Calculated properties

La₃YS₆ (P3m1) was studied in DFT-HSE06, where its computed band gap equals 3.04 eV.

manganese disulfide (R3̄m) was studied in rVV10, where its average DOS within approximately ±0.2 eV of the Fermi level equals 0.293 states/eV per atom, its average vF equals 1.944 10⁵ m/s, its DOS spin polarization near EF equals -6.68 % and its highest spin magnetic moment among all atomic sites equals 2.833 μB. In experiments on MnS2 (Pa-3), the ordered moment is 5 μB (for Mn, 4.2 K).

Ca₃S₂Se (P3̄m1) was studied in r2SCAN+D4, where its harmonic mean of the directional hole effective masses equals 0.536 m₀.

CsVOCl4 (C2) was studied in DFT-r2SCAN, where its mean Cl NN distance equals 2.270 Å.

Within mTASK, MgYIr2Ga2 (P-3m1) is found to have an average DOS within approximately ±0.2 eV of the Fermi level of 0.202 states/eV per atom.

Pt₂Cu₃Ni₃ (Fmmm) was studied in rev-vdW-DF2, where its ΔHf equals -0.06 eV per atom.

Within MACE-MPA-0 (machine-learned potential), Rb₂Li₂SnO₄ (C2/m) (remark: without LO-TO splitting) is found to have a top zone-centre optical mode of 597 1/cm.

Within PET-MAD-S 1.6+D3(BJ) (machine-learned potential), Rb₂AgAuSe₂ (P6̄m2) is found to have a cell volume per atom of 28.7 Å3/atom.